Calculated properties

Within r2SCAN+rVV10, P63/mmc Hf(0001) on Fm-3m Pt(111) is found to have a work of separation of 6.13 J m⁻², a closest atomic contact across the interface of 2.52 angstrom and a contact potential across the interface of -1.27 eV.

GaN(10-10) (P63mc) with a ZnGeN2(100) (Pna21) overlayer was studied in r2SCAN+rVV10, where its work of separation equals 3.99 J m⁻², its closest atomic contact across the interface equals 1.89 angstrom and its interfacial dipole energy equals 0.166 eV.

Within r2SCAN+rVV10, BaCu2O2(100) (I41/amd) with a K3As(0001) (P63/mmc) overlayer is found to have a work of separation of 0.910 J m⁻², a closest atomic contact across the interface of 2.24 angstrom and an interfacial dipole energy of -0.612 eV.

CdSe(11-20) (P63mc) with a Sr2TiO4(110) (I4/mmm) overlayer was studied in r2SCAN+rVV10, where its work of separation equals 0.678 J m⁻², its closest atomic contact across the interface equals 2.22 angstrom and its interfacial dipole energy equals -1.30 eV.

Fdd2 Sr3As4(010) on I41/amd TiO2(112) was studied in r2SCAN+rVV10, where its work of separation equals 0.697 J m⁻², its closest atomic contact across the interface equals 2.30 angstrom and its interfacial dipole energy equals -1.83 eV.

Within r2SCAN+rVV10, FeBO3(10-14) (R-3c) with a MgV2O6(10-1) (C2/m) overlayer, lattice match 2 is found to have a work of separation of 0.729 J m⁻², a closest atomic contact across the interface of 1.95 angstrom and an interfacial dipole energy of -0.136 eV.

Na2HgO2(110) (I4/mmm) with an InP(110) (F-43m) overlayer was studied in r2SCAN+rVV10, where its work of separation equals 0.558 J m⁻², its closest atomic contact across the interface equals 2.21 angstrom and its interfacial dipole energy equals 2.43 eV.

Within r2SCAN+rVV10, MgS(100) (Fm-3m) with a Rb2PtC2(10-10) (P-3m1) overlayer, lattice match 2 is found to have a work of separation of 0.189 J m⁻², a closest atomic contact across the interface of 3.44 angstrom and an interfacial dipole energy of -0.548 eV.

ZnF2(101) (P42/mnm) with a LaBO3(011) (Pnma) overlayer was studied in r2SCAN+rVV10, where its work of separation equals 0.707 J m⁻², its closest atomic contact across the interface equals 2.08 angstrom and its interfacial dipole energy equals -1.24 eV.

Within r2SCAN+rVV10, BaSnO3(100) (Pm-3m) with a Li3N(10-10) (P6/mmm) overlayer is found to have a work of separation of 2.80 J m⁻², a closest atomic contact across the interface of 1.91 angstrom and an interfacial dipole energy of -1.40 eV.

Within r2SCAN+rVV10, Bi2Te3(0001) (R-3m) with a NaCl(100) (Fm-3m) overlayer is found to have a work of separation of 0.218 J m⁻², a closest atomic contact across the interface of 3.40 angstrom and an interfacial dipole energy of 0.0220 eV.

SrTl(111) (Pm-3m) with a Cd(0001) (P63/mmc) overlayer was studied in r2SCAN+rVV10, where its work of separation equals 1.25 J m⁻², its closest atomic contact across the interface equals 3.08 angstrom and its contact potential across the interface equals 0.430 eV.

Within r2SCAN+rVV10, Ir3Ge7(100) (Im-3m) with a WSi2(001) (I4/mmm) overlayer is found to have a work of separation of 2.65 J m⁻², a closest atomic contact across the interface of 2.37 angstrom and a contact potential across the interface of -0.0466 eV.

Pm-3m BaMoO3(100) on Fm-3m NbC(100) was studied in r2SCAN+rVV10, where its work of separation equals 1.56 J m⁻², its closest atomic contact across the interface equals 2.12 angstrom and its contact potential across the interface equals -0.443 eV.

Within r2SCAN+rVV10, AgLaOS(102) (P4/nmm) with a LaCuOS(102) (P4/nmm) overlayer is found to have a work of separation of 1.73 J m⁻², a closest atomic contact across the interface of 2.36 angstrom and an interfacial dipole energy of -0.0491 eV.

Within r2SCAN+rVV10, HfO2(001) (P42/nmc) with a PtP2(100) (Pa-3) overlayer is found to have a work of separation of 1.12 J m⁻², a closest atomic contact across the interface of 1.65 angstrom and an interfacial dipole energy of 0.855 eV.